Simulation summary

In the lab, unstrained AlN (wurtzite, P63mc) shows a band gap of 6.2 eV (298 K).
Q: What does hybrid DFT (HSE06) give for w-aluminum nitride (-2.4% biaxial strain in the (10-10) plane)?
A: The theoretical band gap is 5.81 eV.

Task: estimate the MS-B86bl result for CsLuSSe (R3m, no. 160).
Answer: volume 30.1 Å³ per atom

Q: What does DFT (r2SCAN) give for Na$_3$LiSr$_2$Se$_4$ (Cm, no. 8)?
A: The mean distance from Li to its 4 nearest neighbours is 2.800 Å and the mean distance from Na to its 4 nearest neighbours is 2.858 Å.

Q: What does DFT (r2SCAN) give for Hg$_3$ZnSTe$_3$ (R3m, no. 160) (-1.2% biaxial strain in the (11-20) plane)?
A: The lowest optical phonon at the zone centre (negative if imaginary) is 13.99 cm⁻¹.

Q: What does DFT (r2SCAN) give for InGa$_5$NPBi$_4$ (Pmm2, no. 25) (on the lattice of InGa5NPSb4)?
A: The density of states within about 0.4 eV of the Fermi level is 0.098 states/eV per atom.

Task: estimate the rVV10 result for H (Pa-3) (at 2 GPa) (remark: doubtful: two programs disagree under rVV10).
Answer: lowest optical phonon at the zone centre (negative if imaginary) 123.7 cm⁻¹

Q: What does B1WC give for Ca$_3$MgTe$_4$ (Pm-3m, no. 221) (remark: doubtful: it includes the strain energy of another functional's geometry)?
A: The energy of mixing from CaTe and MgTe in the Fm-3m structure is 35.14 meV/atom.

Task: estimate the DFT (r2SCAN) result for Zn2Ni3In (R-3m).
Answer: resistivity times mean free path, ρλ (along c) 7.519 10⁻¹⁶ Ω m²

Q: What does DFT (r2SCAN) give for CdAlSbTe (R3m, no. 160)?
A: The static dielectric constant is 11.4.

Task: estimate the DFT (r2SCAN) result for La6N2Se3S (C2).
Answer: density 6.377 g/cm³, mean distance to the nearest neighbour 2.770 Å, lattice constant a 7.090 Å, lattice constant b 12.67 Å, lattice constant c 7.083 Å and β of the conventional cell 112.3 °

Task: estimate the DFT (r2SCAN) result for Cs$_2$KMoBr$_4$F$_2$ (I4/mmm, no. 139).
Answer: highest zone-centre vibration of the computed cell 488.5 cm⁻¹

Q: What does GW (G0W0@r2SCAN) give for CsScSe$_2$ (R-3m, no. 166) (on the lattice of CsScS2)?
A: The theoretical smallest direct gap is 3.414 eV.

Q: What does hybrid DFT (HSE06) give for In$_2$Al$_2$PAs$_3$ (R3m, no. 160) (on the lattice of In2Al2PSb3)?
A: The theoretical smallest direct gap is 0.239 eV.

Q: What does Stillinger-Weber (force field) give for CdZn4S3Te2 (R3m) (+1.5% biaxial strain in the (11-20) plane, other dimensions held)?
A: The lowest optical phonon at the zone centre (negative if imaginary) is 35.77 cm⁻¹.

Q: What does DFT (r2SCAN) give for NiRu$_3$ (C2/m, no. 12)?
A: The formation energy is 0.17 eV per atom.

Task: estimate the r2SCAN0+SOC result for Ge2N2O (Cmc21).
Answer: theoretical band gap 5.69 eV